Calculated properties

Mg-Ni compound MgNi3 (space group P-4m2, no. 115)
functional: DFT (PBEsol)
electronic density of states near the Fermi level (within about 0.4 eV): 1.171 states/eV per atom
G_Hill: 77.45 GPa
polycrystalline Young's modulus (Hill): 199.2 GPa
elastic constant C11: 267.8 GPa
elastic constant C12: 85.67 GPa
elastic constant C13: 114.2 GPa

molybdenum vanadium oxide (Mo2VO6) (space group P42/mnm, no. 136), neutral O monovacancy (v_O) (site 1 of 2), 36 atoms per supercell
functional: hybrid DFT (HSE06)
electronic density of states near the Fermi level (within about 0.4 eV): 0.081 states/eV per atom
spin polarization around the Fermi energy: 63.06 %
total magnetic moment per cell: 10 Bohr magnetons
maximum atom-resolved spin moment: 1.533 Bohr magnetons

yttrium copper oxide (YCu7O12) (space group Im-3, no. 204), neutral interstitial O (O_i), 40 atoms per supercell
functional: DFT (PBEsol)
electronic density of states near the Fermi level (within about 0.4 eV): 0.406 states/eV per atom

Ba-Ca compound Ba3Ca (space group Fm-3m, no. 225)
functional: r²SCAN-L
electronic density of states near the Fermi level (within about 0.4 eV): 1.535 states/eV per atom

Sr3Pt4Ga7 (space group P-1), neutral Pt vacancy (5-fold site), 28-atom cell
functional: HSE03
electronic density of states near the Fermi level (within about 0.4 eV): 0.376 states/eV per atom

barium vanadium oxide (Ba2V5O9) (space group P4/mmm, no. 123), N replacing O (N_O) (site 4 of 4), 1-in-18 replacement
functional: SG4
electronic density of states near the Fermi level (within about 0.4 eV): 0.382 states/eV per atom

copper aluminate (CuAl2O4) (space group Fd-3m, no. 227), Ir replacing Al (IrAl), 6.25% Ir doping
functional: DFT (PBEsol)
electronic density of states near the Fermi level (within about 0.4 eV): 0.519 states/eV per atom
spin polarization around the Fermi energy: -58.91 %
total magnetic moment per cell: 7.759 Bohr magnetons
maximum atom-resolved spin moment: 0.577 Bohr magnetons

Pb4S7O (space group R3, no. 146)
functional: DFT (r2SCAN)
electronic density of states near the Fermi level (within about 0.4 eV): 0.449 states/eV per atom

NbCo2Cu (space group Fm-3m), neutral Co-on-Nb antisite, 32-atom cell
functional: AM05
electronic density of states near the Fermi level (within about 0.4 eV): 0.824 states/eV per atom
spin polarization around the Fermi energy: -16.83 %
total magnetic moment per cell: 3.783 Bohr magnetons
maximum atom-resolved spin moment: 1.801 Bohr magnetons

NbRh (space group P2/m), Au substituting for Rh (site 2 of 2), 1 in 12
functional: r²SCAN+SOC
electronic density of states near the Fermi level (within about 0.4 eV): 0.868 states/eV per atom

Ta-Co-Ag compound TaCo4Ag (space group F-43m, no. 216)
functional: hybrid DFT (HSE06)
electronic density of states near the Fermi level (within about 0.4 eV): 0.499 states/eV per atom
spin polarization around the Fermi energy: -39.27 %
maximum atom-resolved spin moment: 1.907 Bohr magnetons

Pt4Cu3 (space group I4/mmm), Ir substituting for Pt (site 1 of 2), 1 in 20
functional: hybrid DFT (HSE06)
electronic density of states near the Fermi level (within about 0.4 eV): 0.603 states/eV per atom

Nb-Fe-Pt compound Nb14FePt (space group P4/mmm, no. 123), neutral Nb monovacancy (VNb) (site 2 of 5), 32 atoms per supercell
functional: BEEF-vdW
electronic density of states near the Fermi level (within about 0.4 eV): 0.977 states/eV per atom
spin polarization around the Fermi energy: -0.01 %
total magnetic moment per cell: 2.52 Bohr magnetons
maximum atom-resolved spin moment: 1.712 Bohr magnetons

hexagonal pentaniobium trisilicide, Pt replacing Si (PtSi), 16.7% Pt doping
functional: r²SCAN+SOC
electronic density of states near the Fermi level (within about 0.4 eV): 0.612 states/eV per atom

A15 Nb3Te
functional: TM
electronic density of states near the Fermi level (within about 0.4 eV): 0.516 states/eV per atom

Hf4NbC4N (space group R-3m, no. 166), Ta replacing Hf (TaHf) (next to 6 C), 1-in-16 replacement
functional: SG4
electronic density of states near the Fermi level (within about 0.4 eV): 0.241 states/eV per atom

Nb-Rh-Co compound NbRhCo2 (space group P4/mmm, no. 123), neutral Rh monovacancy (VRh), 32 atoms per supercell
functional: DFT (LDA)
electronic density of states near the Fermi level (within about 0.4 eV): 1.066 states/eV per atom

MoRu3Ni4 (space group Cm), neutral Ru vacancy (next to 3 Mo, 3 Ni and 6 Ru), 24-atom cell
functional: hybrid DFT (HSE06)
electronic density of states near the Fermi level (within about 0.4 eV): 0.756 states/eV per atom

Ta-Nb-Pd compound Ta2Nb5Pd (space group I4/mmm, no. 139)
functional: DFT (r2SCAN)
electronic density of states near the Fermi level (within about 0.4 eV): 0.965 states/eV per atom

4Ha-tantalum diselenide, W replacing Ta (WTa) (site 2 of 3), 1-in-16 replacement
functional: mBEEF
remark: doubtful: the cells may differ in a second way, such as a distortion that only some of them made, so their differences needn't come from the stated change
electronic density of states near the Fermi level (within about 0.4 eV): 0.598 states/eV per atom

Ba2Ir3O9 (space group I23)
functional: DFT (LDA)
electronic density of states near the Fermi level (within about 0.4 eV): 0.547 states/eV per atom

Zn-Ga compound Zn3Ga5 (space group R-3m, no. 166), neutral Zn monovacancy (VZn), 32 atoms per supercell
functional: DFT (r2SCAN)
remark: doubtful
electronic density of states near the Fermi level (within about 0.4 eV): 0.352 states/eV per atom

calcium rhodium cobalt phosphide (CaRhCoP2) (space group I-4m2, no. 119), neutral Co antisite on the Rh site (CoRh), 25 atoms per supercell
functional: WC
electronic density of states near the Fermi level (within about 0.4 eV): 0.605 states/eV per atom
spin polarization around the Fermi energy: 4.28 %
total magnetic moment per cell: 4.941 Bohr magnetons
maximum atom-resolved spin moment: 0.713 Bohr magnetons

Zr-Pd-Bi compound ZrPd12Bi3 (space group P4/mmm, no. 123)
functional: HISS
remark: doubtful: the average over energy may be far from the value at the Fermi level itself, and can even change the other way
electronic density of states near the Fermi level (within about 0.4 eV): 0.391 states/eV per atom